Calculated properties

Formula & Case & Method & Remark & Result \\
\hline
low-density amorphous InGaZnO$_{4}$ (5.53 g/cm³) & O atom (bonded to 1 In, 1 Ga and 1 Zn; 2.57 Å from the defect) at an O vacancy holding two H (charge 0; as two H on metals; the missing O was bonded to 3 In and 1 Ga; nearest metals Ga at 1.9 Å, In at 2.3 Å, In at 2.4 Å, In at 2.8 Å and In at 3.6 Å) & HSE06 on r2SCAN geometries & such values missed their lab check; a learned potential made the glass; includes a lasting rearrangement of the glass & ¹⁷O quadrupole coupling C_Q (eQV_zz/h) 5.08 MHz \\
a-InGaZnO (In:Ga:Zn = 4:1:1) & O atom (bonded to 2 In and 1 Ga; 3.12 Å from the defect) at interstitial H (charge -1; as a hydroxyl; nearest metals Zn at 2.3 Å, Ga at 2.5 Å, In at 2.5 Å, Zn at 2.7 Å and Ga at 2.8 Å) & LAK on r2SCAN geometries & such values missed their lab check; a learned potential made the glass; it may ionize in a larger cell; metals trap two of the electrons, and in HSE06 such forms are almost never as stable as charge +1 & ¹⁷O quadrupole coupling C_Q (eQV_zz/h) 3.60 MHz \\
amorphous In-Ga-Zn oxide (In:Ga:Zn = 1:1:4) & O atom (bonded to 1 Ga and 3 Zn; 3.18 Å from the defect) at an O vacancy holding one H (charge -1; as H on metal; the missing O was bonded to 1 In and 3 Zn; nearest metals Ga at 1.5 Å, In at 1.8 Å, Zn at 2.5 Å, Zn at 2.6 Å and Zn at 3.3 Å) & LAK on r2SCAN geometries & such values missed their lab check; a learned potential made the glass; metals trap two of the electrons, and in HSE06 such forms are almost never as stable as charge +1 & ¹⁷O quadrupole coupling C_Q (eQV_zz/h) -2.50 MHz \\
amorphous Ga-Zn oxide (Ga:Zn = 1:2) & O atom (bonded to 1 Ga and 2 Zn at 1.84 to 1.97 Å), defect-free, quenched sample 1 & r2SCAN meta-GGA & such values missed their lab check; a learned potential made the glass & ¹⁷O quadrupole coupling C_Q (eQV_zz/h) 4.10 MHz; η$_{Q}$ 0.36 \\
a-InGaZnO (In:Ga:Zn = 3:1:2) & O atom (bonded to 1 In and 3 Zn at 1.91 to 2.28 Å), defect-free, quenched sample 2 & r2SCAN meta-GGA & such values missed their lab check; a learned potential made the glass; the sign means little, as η is near 1 & ¹⁷O quadrupole coupling C_Q (eQV_zz/h) -2.19 MHz; η$_{Q}$ 0.97 \\
a-InGaZnO (In:Ga:Zn = 1:3:2) & O atom (bonded to 1 In and 2 Ga; 2.46 Å from the defect) at an O vacancy (charge 0; the missing O was bonded to 1 In and 3 Ga; nearest metals Ga at 1.4 Å, Ga at 1.5 Å, Ga at 2.4 Å, In at 2.4 Å and Ga at 3.2 Å) & LAK on r2SCAN geometries & such values missed their lab check; a learned potential made the glass & ¹⁷O quadrupole coupling C_Q (eQV_zz/h) 4.24 MHz \\
a-InGaO (In:Ga = 1:5) & O atom (bonded to 3 Ga; 3.96 Å from the defect) at interstitial H (charge -1; as a hydroxyl; nearest metals Ga at 2.5 Å, Ga at 2.5 Å, Ga at 2.7 Å, Ga at 3.0 Å and Ga at 3.1 Å) & HSE06 on r2SCAN geometries & such values missed their lab check; a learned potential made the glass; metals trap two of the electrons, and in HSE06 such forms are almost never as stable as charge +1; includes a lasting rearrangement of the glass & ¹⁷O quadrupole coupling C_Q (eQV_zz/h) 6.77 MHz \\
a-InGaZnO (In:Ga:Zn = 10:1:1) & O atom (bonded to 3 In; 3.03 Å from the defect) at an O vacancy holding one H (charge -1; as H on metal; the missing O was bonded to 3 In and 1 Zn; nearest metals In at 1.7 Å, In at 2.0 Å, In at 2.3 Å, In at 3.5 Å and In at 3.9 Å) & r2SCAN meta-GGA & such values missed their lab check; a learned potential made the glass; it may ionize in a larger cell; metals trap two of the electrons, and in HSE06 such forms are almost never as stable as charge +1 & ¹⁷O quadrupole coupling C_Q (eQV_zz/h) 2.80 MHz; η$_{Q}$ 0.35 \\
a-InGaZnO (In:Ga:Zn = 4:2:3) & O atom (bonded to 3 In and 1 Ga at 1.87 to 2.22 Å), defect-free, quenched sample 3 & r2SCAN meta-GGA & such values missed their lab check; a learned potential made the glass & ¹⁷O quadrupole coupling C_Q (eQV_zz/h) -2.11 MHz; η$_{Q}$ 0.66 \\
amorphous In-Ga-Zn oxide (In:Ga:Zn = 1:3:6) & O atom (bonded to 1 In, 1 Ga and 2 Zn; 2.41 Å from the defect) at an O vacancy holding one H (charge -1; as H on metal; the missing O was bonded to 2 In, 1 Ga and 1 Zn; nearest metals In at 2.0 Å, Zn at 2.0 Å, Ga at 2.5 Å, In at 2.6 Å and Zn at 3.1 Å) & HSE06 on r2SCAN geometries & such values missed their lab check; a learned potential made the glass; the structure isn't a minimum in HSE06; metals trap two of the electrons, and in HSE06 such forms are almost never as stable as charge +1; includes a lasting rearrangement of the glass & ¹⁷O quadrupole coupling C_Q (eQV_zz/h) -3.02 MHz \\
a-InZnO (In:Zn = 5:1) & O atom (bonded to 4 In; to 3 In without the defect; 2.70 Å from the defect) at an O vacancy (charge +2; the missing O was bonded to 4 In; nearest metals In at 2.1 Å, In at 2.2 Å, In at 2.4 Å, In at 2.8 Å and In at 3.6 Å) & LAK on r2SCAN geometries & such values missed their lab check; a learned potential made the glass & ¹⁷O quadrupole coupling C_Q (eQV_zz/h) 3.85 MHz \\
amorphous In-Ga-Zn oxide (In:Ga:Zn = 1:1:2) & O atom (bonded to 2 Ga and 1 Zn at 1.82 to 1.91 Å), defect-free, quenched sample 1 & LAK on r2SCAN geometries & such values missed their lab check; a learned potential made the glass & ¹⁷O quadrupole coupling C_Q (eQV_zz/h) 5.59 MHz \\
a-InGaZnO (In:Ga:Zn = 5:1:3) & O atom (bonded to 3 In; 2.93 Å from the defect) at interstitial H (charge -1; as a hydroxyl; nearest metals Zn at 2.6 Å, In at 2.6 Å, Zn at 3.0 Å, In at 3.0 Å and In at 3.2 Å) & LAK on r2SCAN geometries & such values missed their lab check; a learned potential made the glass; it may ionize in a larger cell; metals trap two of the electrons, and in HSE06 such forms are almost never as stable as charge +1; includes a lasting rearrangement of the glass & ¹⁷O quadrupole coupling C_Q (eQV_zz/h) 3.61 MHz \\
amorphous In-Ga-Zn oxide (In:Ga:Zn = 1:2:1) & O atom (bonded to 2 In and 1 Ga; 3.71 Å from the defect) at interstitial H (charge +1; as a hydroxyl; nearest metals In at 2.7 Å, Ga at 2.9 Å, In at 2.9 Å, Ga at 3.2 Å and Ga at 3.3 Å) & HSE06 on r2SCAN geometries & such values missed their lab check; a learned potential made the glass; includes a lasting rearrangement of the glass & ¹⁷O quadrupole coupling C_Q (eQV_zz/h) 3.86 MHz \\
a-InZnO (In:Zn = 1:1) & O atom (bonded to 3 In and 1 Zn at 1.99 to 2.52 Å), defect-free, quenched sample 2 & HSE06 on r2SCAN geometries & such values missed their lab check; a learned potential made the glass & ¹⁷O quadrupole coupling C_Q (eQV_zz/h) -2.86 MHz \\
a-InGaZnO (In:Ga:Zn = 2:1:1) & O atom (bonded to 3 In at 2.01 to 2.19 Å), defect-free, quenched sample 7 & r2SCAN meta-GGA & such values missed their lab check; a learned potential made the glass & ¹⁷O quadrupole coupling C_Q (eQV_zz/h) 5.27 MHz; η$_{Q}$ 0.77 \\